Calculated properties

Within PBEsol ΔSCF on r2SCAN geometries, a Ti atom (bonded to 5 N at 2.04 to 2.13 Å and 1 O at 2.20 Å; bonded to the added O; 2.2 Å into the electrode from the electrode's outer plane) at interstitial O (2.3 Å into the electrode from the electrode's outer plane) in a stack of amorphous HfO2 film with TiN(001) top and bottom electrodes and 5.2 × 10¹⁴ cm⁻² of extra oxygen (remark: atoms' shifts narrowly missed their lab check; one small model of the interface; the stack has a lower, rebuilt form; includes a wider rearrangement of the stack) is found to have a core-level Ti 2p binding-energy shift (relative to the same atom without the defect) of 0.09 eV, an initial-state part of the Ti 2p shift (relative to the same atom without the defect) of 0.16 eV and a final-state (screening) part of the Ti 2p shift (relative to the same atom without the defect) of -0.07 eV.